First-principles data

According to PET-MAD-S 1.6 (machine-learned potential), In2GaAlN4 (P3m1) has an energy of formation of -0.54 eV/atom.

At the GGA-PBEsol level, orthorhombic SrCuOTe (#63) shows an energy of formation of -1.10 eV/atom.

According to GGA-PBE, Hg2PF (R3m) has an energy of formation of -0.48 eV/atom.

At the GGA-PBE level, Ge2SbGaTe5 (P3m1) (P3m1 order with 30% unlike pairs) (remark: doubtful: it includes the strain energy of another functional's geometry) shows an energy of formation of -0.11 eV/atom.

At the PBE+D4 level, rhombohedral ordered InAs0.5Sb0.5 (#160) (remark: doubtful: it includes the strain energy of another functional's geometry) shows an energy of formation of -0.07 eV/atom.

At the GGA-PBE level, SmFe9Hg4 (I4/mcm) shows an energy of formation of 0.23 eV/atom.

At the DFT-LDA level, rhombohedral ScSb3Te6 (#160) (remark: doubtful: it includes the strain energy of another functional's geometry) shows an energy of formation of -0.40 eV/atom.

According to GGA-PBE, hexagonal TiMoCo4 (#187) has an energy of formation of -0.13 eV/atom.

At the GGA-PBEsol level, hexagonal Pt2Si3 (#194) shows an energy of formation of -0.59 eV/atom.

At the GGA-PBEsol level, orthorhombic MnOTe (#44) shows an energy of formation of -0.85 eV/atom.

According to r2SCAN meta-GGA, monoclinic AlB5P6 (#8) (remark: doubtful: it includes the strain energy of another functional's geometry) has an energy of formation of -0.35 eV/atom.

According to GGA-PBE, monoclinic Zr3MoSi4 (#6) has an energy of formation of -0.72 eV/atom.

At the GGA-PBE level, spinel Ga2ZnO4 shows an energy of formation of -1.77 eV/atom.

According to GGA-PBEsol, tetragonal Mg4NSbCl2 (#119) has an energy of formation of -0.86 eV/atom.

At the AM05 level, orthorhombic SnGeSi (#44) (remark: doubtful: it includes the strain energy of another functional's geometry) shows an energy of formation of 0.09 eV/atom.

According to DFT-LDA, orthorhombic Pb2TiVS6 (#25) has an energy of formation of -0.81 eV/atom.